{"formula": "AgCa", "sg": "Cmcm, no. 63", "case": "r²SCAN geometry, a < c < b setting", "xc": "DFT-HSE06", "vF (Fermi-surface average) [×10⁵ m/s]": 8.47}
{"formula": "2H-tungsten(IV) selenide", "case": "W-site Sr (Sr_W)", "xc": "DD-RSH-CAM", "shortest Sr–Se bond length, q = 0 [Å]": 2.78, "off-center displacement of Sr (charge state 0) [Å]": 0.04, "shortest Sr–Se bond length, q = -1 [Å]": 2.77, "off-center displacement of Sr (charge state -1) [Å]": 0.02}